Simulation summary

Crystal & Space group & System & Method & Result \\
\hline
WTiGe2Si2 & F222 & - & AM05 & density of states within about 0.2 eV of the Fermi level 0.441 states/eV per atom \\
zirconium molybdenum telluride ZrMo2Te6 & P-31m & - & rVV10 & density of states within about 0.2 eV of the Fermi level 0.634 states/eV per atom \\
Cd2Ag3 & Immm & -3% uniaxial strain along [001] & LDA (VWN) & density of states within about 0.2 eV of the Fermi level 0.282 states/eV per atom \\
MoNi5 & Cmmm & - & r2SCAN+rVV10 & density of states within about 0.2 eV of the Fermi level 0.870 states/eV per atom \\
ZrPtSe3Te & P3m1 & - & DFT-LDA & density of states within about 0.2 eV of the Fermi level 0.232 states/eV per atom \\
La2SmO4Br & P4/mmm & - & HSE06 hybrid DFT & density of states within about 0.2 eV of the Fermi level 0.350 states/eV per atom; spin polarisation near the Fermi level 100 %; largest spin moment on one atom 4.991 μB \\
intermetallic Mg4NiGa & I422 & - & HSE06 hybrid DFT & density of states within about 0.2 eV of the Fermi level 0.280 states/eV per atom; shear modulus (Hill average) 19.38 GPa; Young's modulus (Hill average) 52.45 GPa; elastic constant C11 73.17 GPa; elastic constant C12 69.09 GPa; elastic constant C13 33.70 GPa \\
scandium aluminum silicide ScAl2Si & I4/mmm & - & DFT-LDA & density of states within about 0.2 eV of the Fermi level 0.300 states/eV per atom; mean Fermi velocity 7.336 10⁵ m/s \\